With HSE06 ΔSCF on r2SCAN+rVV10 geometries, we obtain for a surface Hf atom (bonded to 6 O and H; 1.6 Å below the adsorbate-free surface's top heavy atom; one of 2 alike) beside intact adsorbed Si2H6 on hydroxylated (1̄11) face of monoclinic-phase HfO₂ bearing 2.3 terminal and 2.3 bridging OH groups per square nanometer (surface coverage 0.76 nm⁻²) (remark: its lab check passed, but had no case like this; its calibration, in a metal, may not carry over; less sure for a transition metal in a compound) a binding energy E_b of the hafnium 4f7/2 level with respect to the vacuum level of the surface without adsorbates (calibrated to one measured line) of 21.33 eV.